[r²SCAN ΔSCF on r²SCAN+rVV10 geometries] (0001) face of wurtzite-structure ZnO after hydroxylation, carrying 5.6 OH bridges per nm², surface O atom (bonded to Zn, and to Si of the adsorbate; accepting an H bond from O; 0.7 Å above the adsorbate-free surface's top heavy atom) beside reacted Si2Cl6 (split into Cl5Si2 (on O) and Cl (on Zn)), coverage 0.92 per nm² (remark: its lab check passed, but had no case like this; the slab has an unscreened polarization field; the slab's own field lowers the top's lines by roughly 0.2 eV against the substrate's; other products may be lower): core-level O 1s binding energy (from the vacuum level of the adsorbate-free surface, calibrated to one measured line) = 534.18 eV, core-level O 1s binding-energy shift (relative to the substrate's own line) = 0.90 eV, initial-state part of the O 1s shift (relative to the substrate's own line) = 0.16 eV
[r²SCAN ΔSCF on r²SCAN+rVV10 geometries] hydroxylated α-Al2O3(0001) termination with 15.3 μ-OH/nm², O atom (in a molecule with no bond to the surface; bonded to C; one of 6 alike) of intact adsorbed dicobalt hexacarbonyl tert-butylacetylene, coverage 0.73 per nm² (remark: its lab check passed, but had no case like this; less sure, as electrons probably drifted into a level that the hole pulls down): core-level O 1s binding energy (from the vacuum level of the adsorbate-free surface, calibrated to one measured line) = 538.60 eV, core-level O 1s binding-energy shift (relative to the substrate's own line) = 4.36 eV, final-state (screening) part of the O 1s shift (relative to the substrate's own line) = -0.04 eV
[PBEsol ΔSCF on r²SCAN+rVV10 geometries] monoclinic HfO2(001) hydroxylated to 7.6 bridged OH groups/nm², surface O atom (bonded to 2 Hf, and to Hf of the adsorbate; 0.1 Å below the adsorbate-free surface's top heavy atom; O-Hf 2.13 to 2.15 Å, O-adsorbate Hf 2.00 Å) beside the adsorbed product of the step O-H* + O-Hf(NMe2)3* → (O)2Hf(NMe2)2* + HNMe2 (earlier: Hf(NMe2)4 binds at O-H and loses NMe2 as HNMe2), coverage 0.95 per nm² (remark: its lab check passed, but had no case like this; the product may have lower forms): core-level O 1s binding energy (from the vacuum level of the adsorbate-free surface, calibrated to one measured line) = 535.94 eV, core-level O 1s binding-energy shift (relative to the substrate's own line) = 0.54 eV
[HSE06 ΔSCF on r²SCAN+rVV10 geometries] clean m-ZrO2(-111), surface O atom (bonded to 2 Zr, and to Si of the adsorbate; 0.1 Å above the adsorbate-free surface's top heavy atom) beside intact adsorbed Si2Cl6, coverage 0.75 per nm² (remark: its lab check passed, but had no case like this; at best metastable, as a reacted form is lower): core-level O 1s binding energy (from the vacuum level of the adsorbate-free surface, calibrated to one measured line) = 535.60 eV, core-level O 1s binding-energy shift (relative to the substrate's own line) = 0.43 eV
[PBEsol ΔSCF on r²SCAN+rVV10 geometries] α-cristobalite SiO2 (101) with silanol number αOH = 4.9 nm⁻² (single silanols), O atom (in C2H6ClO3Si; bonded to 2 O) of the adsorbed product of the step O-SiMe2Cl* + O3 → O-SiMeCl(OOOMe)* (earlier: SiMe2Cl2 binds at O-H and loses Cl as HCl), coverage 0.61 per nm² (remark: its lab check passed, but had no case like this; the product may have lower forms; less sure, as electrons probably drifted into a level that the hole pulls down): core-level O 1s binding energy (from the vacuum level of the adsorbate-free surface, calibrated to one measured line) = 540.92 eV, core-level O 1s binding-energy shift (relative to the substrate's own line) = 2.98 eV
[PBEsol ΔSCF on r²SCAN+rVV10 geometries] hydroxyl-terminated hexagonal La2O3(0001) with a surface OH density of 10.0 nm⁻², surface O atom (bonded to 3 La; 1.0 Å below the adsorbate-free surface's top heavy atom) beside the adsorbed product of the step O-H* + ZnEt2 → O-ZnEt* + C2H6, coverage 0.83 per nm² (remark: its lab check passed, but had no case like this; one of several forms of this termination; the surface is metastable, as it has a lower form; the product may have lower forms; a little less sure, as it converged slowly): core-level O 1s binding energy (from the vacuum level of the adsorbate-free surface, calibrated to one measured line) = 532.15 eV
[HSE06 ΔSCF on r²SCAN+rVV10 geometries] bare TiO2 anatase (101) surface, O atom (bonded to C, and to Ti of the surface) of intact adsorbed EtCOOH, coverage 0.86 per nm²: core-level O 1s binding energy (from the vacuum level of the adsorbate-free surface, calibrated to one measured line) = 537.90 eV, core-level O 1s binding-energy shift (relative to the substrate's own line) = 2.26 eV